Computed values

We ran r2SCAN+rVV10 on tetragonal HgCs2SiTe4 (space group I-42m) and found that its calculated band gap is 1.18 eV.
We ran GW (G0W0 from r2SCAN) on rhombohedral HoKS2 (space group R-3m) (remark: 4f levels left out) and found that its calculated band gap is 4.07 eV.
We ran hybrid DFT (HSE06) on C34H28O2 (space group P-1) and found that its calculated band gap is 3.97 eV.
We ran hybrid DFT (HSE06) on AgBSe2 (space group C2/m) and found that its calculated band gap is 1.65 eV.
We ran hybrid DFT (HSE06) on CsRbSiSeS2 (space group C2/m) and found that its calculated band gap is 3.64 eV.
When tetragonal TaNa2RbSe4 (space group I-42m) is calculated with hybrid DFT (HSE06), the calculated band gap is 2.88 eV.
We ran hybrid DFT (HSE06) on monoclinic PdCu2F8 (space group P2_1/c) and found that its calculated band gap is 2.83 eV.
When orthorhombic NpLiRbS3 (space group Cmcm) is calculated with hybrid DFT (HSE06), the calculated band gap is 2.71 eV.